Calculated properties

According to r²SCAN, anti-PbCl2-type Cs₂Se (starting from the orthorhombic Pnma phase) has a ΔE_f of -1.3 eV/atom. According to PET-OMAD-S (machine-learned potential), Nb₂CN (I4/mmm, no. 139) has a ΔE_f of -0.9 eV/atom. At the PBEsol level, Ga₃P₂As (P3m1, no. 156) shows a ΔE_f of -0.4 eV/atom. At the r²SCAN level, Hg2SSe (Cm) (remark: doubtful) shows a ΔE_f of -0.2 eV/atom. At the PET-OMat-S (machine-learned potential) level, NiCo₂Ir (P3m1, no. 156) shows a ΔE_f of 0.1 eV/atom. According to PBE, Cu₂BaSe₂ (I4/mmm, no. 139) has a ΔE_f of -0.9 eV/atom. According to PBE, CuY₂RbS₄ (Cmcm, no. 63) (remark: doubtful: it includes the strain energy of another functional's geometry) has a ΔE_f of -1.7 eV/atom. According to PET-OMAD-S (machine-learned potential), Pd₂Ag₂Au (Aea2, no. 41) has a ΔE_f of 0.1 eV/atom.